DFT-PBEsol gives a two-dimensional (2D) nanosheet of Ge4H (chlorine replacing the outermost hydrogen) a mean distance to the closest neighbouring atom of 2.334 angstrom, a thickness between the outermost atoms of 14.87 angstrom and a separation between a replacement atom and the closest atom in the rest of the thin film of 2.156 angstrom.
DFT-PBEsol predicts that a (110) film of Ac (about 10 Å thick, with Y for the outermost Ac) has a mean distance to the closest neighbouring atom of 3.576 angstrom, a thickness between the outermost atoms of 6.958 angstrom and a separation between a replacement atom and the closest atom in the rest of the thin film of 3.479 angstrom.
DFT-r2SCAN predicts that the (010) surface of Tl3AsSe2S (Cm) (14.4 Å film) has a mean distance to the closest neighbouring atom of 2.630 angstrom, a geometric slab thickness excluding atomic radii of 13.61 angstrom and a shortest interatomic contact of 2.242 angstrom.
DFT-PBEsol gives the bcc iron(1 1 0) surface (Im-3m, no. 229) (13.8 Å thick) a mean distance to the closest neighbouring atom of 2.420 angstrom, a geometric slab thickness excluding atomic radii of 11.87 angstrom and a shortest interatomic contact of 2.419 angstrom.
DFT-PBE gives the (010) surface of TaTiO4 (Cmmm) (6.8 Å film) a mean distance to the closest neighbouring atom of 1.955 angstrom, a geometric slab thickness excluding atomic radii of 6.284 angstrom and a shortest interatomic contact of 1.916 angstrom.
DFT-PBE gives the θ-aluminum oxide(1 0 0) surface (C2/m, no. 12) (17.4 Å thick) a mean distance to the closest neighbouring atom of 1.808 angstrom, a geometric slab thickness excluding atomic radii of 15.57 angstrom and a shortest interatomic contact of 1.768 angstrom.
DFT-PBE gives the (010) surface of In5GaAs6 (Cm) (13.0 Å film) a mean distance to the closest neighbouring atom of 2.599 angstrom, a geometric slab thickness excluding atomic radii of 11.49 angstrom and a shortest interatomic contact of 2.497 angstrom.
DFT-PBE predicts that the (10-10) surface of PdNi2 (P-3m1) (11.4 Å film) has a mean distance to the closest neighbouring atom of 2.464 angstrom, a geometric slab thickness excluding atomic radii of 9.686 angstrom and a shortest interatomic contact of 2.398 angstrom.